First-principles data

According to r²SCAN ΔSCF, a hydrogen–oxygen defect pair (H_i–O_P) in zinc-blende gallium monophosphide (charge 0, atom: P with 4 Ga at 2.33 to 2.35 Å, 3.1 Å from the defect) (remark: such values missed their lab check, which had only other elements; one k-point can split like atoms by about 0.3 eV) has a P 2p core-level shift relative to the perfect crystal of -0.13 eV, an initial-state contribution to the P 2p core-level shift relative to the perfect crystal of -0.16 eV and a final-state relaxation contribution to the P 2p BE shift from the perfect-lattice value of 0.03 eV. At the r²SCAN ΔSCF level, a phosphorus–boron defect pair (P_C–B_C) in 4H-carborundum (4H polytype, charge 0, on the C site with 4 Si at 1.89 Å and the C site with 4 Si at 1.88 to 1.90 Å, atom: P with 4 Si at 2.14 to 2.15 Å, part of the defect) (remark: such values missed their lab check, which had only other elements) shows a P 2p core-level binding energy shift relative to substitutional P on the Si site in charge state +1 of -3.57 eV, an initial-state contribution to the P 2p core-level shift relative to substitutional P on the Si site in charge state +1 of -3.48 eV and a P 2p XPS shift due to final-state effects (referenced to phosphorus substituting for silicon in the +1 charge state) of -0.09 eV. According to r²SCAN ΔSCF, a hydrogen–phosphorus defect pair (H_i–P_Te) in zinc-blende cadmium(II) telluride [F-43m] (charge 0, atom: P with 1 H at 1.43 Å and 3 Cd at 2.54 Å, part of the defect) (remark: such values missed their lab check, which had only other elements) has a P 2p core-level binding energy shift relative to substitutional P on the Te site in charge state -1 of 1.08 eV, an initial-state contribution to the P 2p core-level shift relative to substitutional P on the Te site in charge state -1 of 0.75 eV and a P 2p XPS shift due to final-state effects (referenced to phosphorus substituting for tellurium in the -1 charge state) of 0.33 eV.